Simulation summary

AuCs2As (Cmcm), +1.5% biaxial strain in the (001) plane, other dimensions held; PBEsol; calculated band gap: 0.79 eV
CdBeSi2P4 (I-4), on the lattice of BeZnSi2P4; PBEsol; calculated band gap: 1.07 eV
Sr2PI (P-3m1); PBEsol; volume: 33.9 Å³/atom
ScGaCu2O4 (P-6m2), 2 + 2 superlattice; PBEsol; mean electron mass: 0.58 m_e
TlK2CsCl4 (P2/m), +1.6% biaxial strain in the (001) plane; LDA; energy relative to the unstrained cell: 0.906 meV/atom; mean in-plane stress, positive in tension: 0.325 GPa
CdRu2Y3 (P4/mmm); PET-OMat-S (machine-learned potential) (remark: without LO-TO splitting); top optical phonon: 200 cm-1
ordered ZnS0.25Se0.5Te0.25 (I-42m), -1% uniaxial strain along [001]; r2SCAN+rVV10+SOC; volume: 22.9 Å³/atom
ordered Cd0.5Zn0.5GeBi2 (I-4), -4.5% biaxial strain in the (001) plane, other dimensions held; rMS-RPBEl; calculated band gap: 0.00 eV
Au5Pd (Cmmm); PBEsol+SOC; calculated band gap: 0.00 eV
Al2ZnAgCa (Imm2), on the lattice of SrAgZnAl2; HSE06; density of states within about 0.2 eV of the Fermi level: 0.361 states/eV per atom
titanium(III) nitride (P-6m2); r2SCAN; density of states within about 0.2 eV of the Fermi level: 0.440 states/eV per atom; mean Fermi velocity: 2.944 10⁵ m/s; spin polarisation near the Fermi level: 39.51 %; largest spin moment on one atom: 0.531 μB
La2YFe3Si6 (C2/m); HSE06; volume: 17.2 Å³/atom
TaLuGe4 (Amm2); r2SCAN; density of states within about 0.2 eV of the Fermi level: 0.253 states/eV per atom
Ga3AuSr (I4mm); SevenNet-l3i5 (machine-learned potential) (remark: without LO-TO splitting); top optical phonon: 172 cm-1
AuVHf2 (P4/mmm); WC; energy of formation: -0.25 eV/atom
ZnPb6Se7 (I4/mmm); r2SCAN (remark: doubtful); hole mass (harmonic mean over directions): 0.265 m_e
SnZrS3Se (P3m1); optB88-vdW; volume: 24.2 Å³/atom
Pd6MoMg (P4/mmm); PET-OMAD-S (machine-learned potential); lowest optical phonon at the zone centre (negative if imaginary): 110.5 cm⁻¹
Rh2Ru4MoTa (P4/mmm); HSE06; calculated band gap: 0.00 eV
ordered Cs0.5Rb0.5LiTe (P4mm); SG4; elastic constant C13: 10.99 GPa; elastic constant C33: 24.14 GPa; elastic constant C44: 7.28 GPa; Poisson's ratio (Hill average): 0.252; longitudinal speed of sound in a polycrystal: 2.726 km/s; transverse speed of sound in a polycrystal: 1.569 km/s
PdK2S3 (C2/m); HSE06; mean distance from S to its 2 nearest neighbours: 2.444 Å
Ga3In2N3Sb2 (R3m); MACE-MPA-0 (machine-learned potential); energy of formation: -0.04 eV/atom
ordered LaTe0.5S0.5 (R-3m); r2SCAN+rVV10+SOC; calculated band gap: 0.00 eV
Ge3C (P6_3mc); HSE06; density of states within about 0.2 eV of the Fermi level: 0.093 states/eV per atom; shear modulus (Hill average): 68.47 GPa; Young's modulus (Hill average): 167.7 GPa; elastic constant C11: 182.1 GPa; elastic constant C12: 60.26 GPa; elastic constant C13: 41.04 GPa
TaSnTiSe6 (P3m1), +2% biaxial strain in the (10-10) plane, other dimensions held; rVV10 (remark: without LO-TO splitting); top optical phonon: 259 cm-1
dicopper tin trisulfide (Cmc2_1); PBEsol; shear modulus (Hill average): 28.58 GPa; Young's modulus (Hill average): 76.39 GPa; highest zone-centre vibration of the computed cell: 349.8 cm⁻¹; Poisson's ratio (Hill average): 0.336; longitudinal speed of sound in a polycrystal: 4.891 km/s; transverse speed of sound in a polycrystal: 2.429 km/s; vs observed: Cu2SnS3 (phase not stated): longitudinal speed of sound = 4.95 km/s (298 K, ultrasonic)
gold (Fm-3m); HSE06; density of states within about 0.2 eV of the Fermi level: 0.235 states/eV per atom; mean Fermi velocity: 16.32 10⁵ m/s
Cu2LaBaGe2 (P-3m1); PBEsol; energy of formation: -0.53 eV/atom
Hf2ZnN (P63/mmc); CHGNet 0.3.0 (machine-learned potential); lowest optical phonon at the zone centre (negative if imaginary): 27.66 cm⁻¹
AuCa2N (R-3m); PBEsol (remark: doubtful); static permittivity: 21.6
Ir3Ca2Si (R-3m); PET-MAD-S 1.6 (machine-learned potential) (remark: without LO-TO splitting); top optical phonon: 276 cm-1
Cu2RhAl3 (Cmmm); r2SCAN+rVV10; density of states within about 0.2 eV of the Fermi level: 0.218 states/eV per atom